Task: estimate the PET-MAD (a learned potential) result for a Σ5(210) grain boundary in Cu with S in hole 1, in a 2-fold cell.
Answer: grain boundary segregation energy per defect -0.8 eV and excess free volume 0.784 Å

Q: What does r2SCAN give for Si-site B at the junction of amorphous Pt0.50Si0.50 with Si (sample no. 2, layer 1, site no. 1, local environment: 2 Pt, 2 Si)?
A: The change in volume relative to the undoped structure is -13.9 Å^3, the remaining energy difference once the dopant is removed is -0.044 eV and the magnitude of the residual volume change ΔV_res after dopant removal is 1.6 Å^3.

Q: What does a tunnelling model on HSE06 + spin-orbit coupling give for a-Ti0.33(Si,Ge)0.67/Si0.5Ge0.5 contact sample 4 with Sn incorporated on Ge site 4 (layer 2, neighbouring atoms: 1 Ti, 3 Ge, 1 Si)?
A: The log₁₀[ρc/(Ω cm²)] is -8.94.

Task: estimate the HSE06 + spin-orbit coupling result for As substituting for Ge in plane 2 (site 1, 2 Ge and 2 Si neighbors) at the a-Ti0.50(Si,Ge)0.50/Si0.5Ge0.5 interface, sample 2.
Answer: E_seg (bulk → site) -0.72 eV and ΔΦBn -0.065 eV

Q: What does r2SCAN (CP2K, relaxed, arrangements: 3) give for Si hopping along Si⁰-Si²⁺-O at a Si(111)/SiO2 interface, model A (entry 28: Si-Si 2.46 Å, Si-O-Si 136°) at -2.0% strain?
A: The formation energy referenced to the atom in crystalline Si is 2.48 eV.

Q: What does PET-MAD (a learned potential) give for surface oxygen on a monolayer Rh film on Ru(0001) after 10 × 10⁻⁶ Torr·s of O2 at 450 K?
A: The differential E_ads(O) at final coverage is -1.76 eV and the mean Ead of atomic oxygen is -2.37 eV.

Task: estimate the r2SCAN result for the C-doped Ru (10-12) GB (interstitial site 3).
Answer: grain boundary segregation energy per defect -0.16 eV and excess free volume 0.526 Å

Task: estimate the HSE06 result for the Si⁰→Si²⁺→O migration step of Ga in the Si(001)/SiO2 interface structure (entry 30 of model A, with Si–Si = 2.39 Å and ∠(Si–O–Si) = 141°).
Answer: formation energy referenced to the atom in crystalline Si 2.83 eV, site energy difference (final site minus initial site) -0.940 eV and E_mig 0.47 eV

Q: What does r2SCAN (our DFT code, four layers) give for oxygen on a monolayer of Re on Ir on Pd(111) at -4.9% strain?
A: The energy of adsorption of oxygen at 1/4 ML surface coverage is -3.25 eV and the O adsorption energy (θ = 1/4 → 1/2 ML) is -3.20 eV.

Q: What does HSE06 (our DFT code, free layers: 2, layers: 4) give for the O/Re(0001) system at an applied strain of -3%?
A: The adsorption energy E_ads of the O added between 1/2 and 1 ML is -2.96 eV.

Task: estimate the HSE06 result for the Si jump Si³⁺ → Ge → Si⁴⁺ with germanium in place of the bridging oxygen in Si(001)/SiO2 interface model A (across no. 4, Si-O-Si bond angle of 131°).
Answer: site energy difference (final site minus initial site) -0.930 eV

Q: What does r2SCAN (VASP) give for oxygen adsorbed on Al(111) after dosing 1000 L O2 at 250 K?
A: The differential E_ads(O) at final coverage is -5.05 eV and the mean Ead of atomic oxygen is -5.05 eV.

Task: estimate the the mean of r2SCAN and BEEF-vdW result for O2 on a clean Pd monolayer on Rh(111).
Answer: Ea for O2 dissociation 0.41 eV, dissociative adsorption energy of O2 -1.50 eV and work function Φ before O2 reaches the surface 5.19 eV

Q: What does r2SCAN (our DFT code, on a learned potential's structure, mesh ang: 32) give for a Ru (10-15) grain boundary with interstitial C at sites 1 and 3 and substitutional O at the tight site?
A: The grain boundary segregation energy per defect is -1.42 eV and the GB energy is -0.1 J/m^2.

Q: What does r2SCAN (our DFT code, on a learned potential's structure, lead ang: 30, mesh ang: 28, transmission mesh ang: 130) give for a Σ19(116) grain boundary in Mo with P in hole 1 and O in hole 2 and O for its tight atom?
A: The specific grain boundary resistance is 1.343 fΩ m².

Task: estimate the r2SCAN (our DFT code, on VASP's structure, k points: 3) result for the Se-for-Si substitution at plane 5, site 8 (4-fold coordinated by Si) in wide sample 1 of the a-Ti0.50Si0.50-on-Si contact.
Answer: E_seg (bulk → site) -0.2 eV and ΔΦBn -0.294 eV